At the r²SCAN level, RhMgY2O6 in No. 14 shows a mean Bader charge (Y) of 2.24 e, a mean Bader charge (Mg) of 1.75 e, a mean Bader charge (Rh) of 1.57 e and a mean Bader charge (O) of -1.30 e. According to r2SCAN+rVV10, CdCs6Br8 in No. 225 has a mean Bader charge (Cs) of 0.84 e, a mean Bader charge (Cd) of 1.11 e and a mean Bader charge (Br) of -0.77 e. According to r2SCAN+U, Sr2Co(SeO3)3 in P-1 has a mean Bader charge (Sr) of 1.70 e, a mean Bader charge (Co) of 1.44 e, a mean Bader charge (Se) of 2.02 e and a mean Bader charge (O) of -1.21 e. At the r²SCAN level, InMg3Sr in No. 11 shows a mean Bader charge (Sr) of 1.25 e, a mean Bader charge (Mg) of 0.64 e and a mean Bader charge (In) of -3.17 e. At the r2SCAN+U level, CoMgFrF6 in No. 74 shows a mean Bader charge (Fr) of 0.96 e, a mean Bader charge (Mg) of 1.80 e, a mean Bader charge (Co) of 2.02 e and a mean Bader charge (F) of -0.80 e. According to r2SCAN+rVV10, ZrTaSe4 in C2/m has a mean Bader charge (Zr) of 1.93 e, a mean Bader charge (Ta) of 1.80 e and a mean Bader charge (Se) of -0.93 e. According to r²SCAN, CoMg15 in No. 187 has a mean Bader charge (Co) of -4.61 e. According to r²SCAN, Sc4Pd5Al in P4/mmm has a mean Bader charge (Sc) of 1.60 e, a mean Bader charge (Pd) of -1.58 e and a mean Bader charge (Al) of 1.50 e. At the r²SCAN level, Al6PtLa2 in No. 164 shows a mean Bader charge (La) of 1.17 e, a mean Bader charge (Pt) of -3.41 e and a mean Bader charge (Al) of 0.18 e. According to r²SCAN, CuAuSb3 in P-6c2 has a mean Bader charge (Cu) of -0.07 e, a mean Bader charge (Au) of -0.44 e and a mean Bader charge (Sb) of 0.17 e. At the r²SCAN level, InAu6Mn in No. 123 shows a mean Bader charge (Mn) of 1.09 e, a mean Bader charge (Au) of -0.33 e and a mean Bader charge (In) of 0.89 e. At the r²SCAN level, InLa2Ge2 in No. 127 shows a mean Bader charge (La) of 1.40 e, a mean Bader charge (In) of -0.40 e and a mean Bader charge (Ge) of -1.20 e. At the r²SCAN level, MgLaGeSi in No. 141 shows a mean Bader charge (La) of 1.42 e, a mean Bader charge (Mg) of 1.31 e, a mean Bader charge (Ge) of -2.10 e and a mean Bader charge (Si) of -0.62 e. According to r²SCAN, RbLa2C6O6N6Cl in P63/m has a mean Bader charge (Rb) of 0.91 e, a mean Bader charge (La) of 2.27 e, a mean Bader charge (C) of 1.86 e, a mean Bader charge (O) of -1.30 e, a mean Bader charge (N) of -1.34 e and a mean Bader charge (Cl) of -0.76 e. At the r2SCAN+rVV10 level, C7H7Cl2N in No. 14 shows a mean Bader charge (C) of 0.18 e, a mean Bader charge (H) of 0.09 e, a mean Bader charge (N) of -1.29 e and a mean Bader charge (Cl) of -0.30 e. According to r²SCAN, Sn2Lu in No. 63 has a mean Bader charge (Lu) of 1.48 e and a mean Bader charge (Sn) of -0.74 e. According to r²SCAN, AuCa2 in No. 12 has a mean Bader charge (Ca) of 1.09 e and a mean Bader charge (Au) of -2.19 e. At the r2SCAN+rVV10 level, Ga2PbCl6 in No. 15 shows a mean Bader charge (Pb) of 1.28 e, a mean Bader charge (Ga) of 1.13 e and a mean Bader charge (Cl) of -0.59 e. At the r²SCAN level, GaIr2LaP in No. 129 shows a mean Bader charge (La) of 1.61 e, a mean Bader charge (Ir) of -0.88 e, a mean Bader charge (Ga) of 0.35 e and a mean Bader charge (P) of -0.19 e. At the r2SCAN+rVV10 level, Ra2P2S6 in P21/c shows a mean Bader charge (Ra) of 1.58 e, a mean Bader charge (P) of 1.36 e and a mean Bader charge (S) of -0.98 e. At the r²SCAN level, Sn2Ga2La3 in No. 71 shows a mean Bader charge (La) of 1.32 e, a mean Bader charge (Ga) of -0.73 e and a mean Bader charge (Sn) of -1.24 e. According to r²SCAN, Al7Mn5Hf in No. 44 has a mean Bader charge (Hf) of 1.42 e, a mean Bader charge (Mn) of -1.04 e and a mean Bader charge (Al) of 0.54 e. At the r²SCAN level, CaEuCN2Cl2 in No. 8 shows a mean Bader charge (Ca) of 1.62 e, a mean Bader charge (Eu) of 1.60 e, a mean Bader charge (C) of 1.73 e, a mean Bader charge (N) of -1.66 e and a mean Bader charge (Cl) of -0.82 e. At the r2SCAN+rVV10 level, H6O2HfF6 in No. 15 shows a mean Bader charge (Hf) of 2.92 e, a mean Bader charge (O) of -1.27 e, a mean Bader charge (H) of 0.70 e and a mean Bader charge (F) of -0.76 e.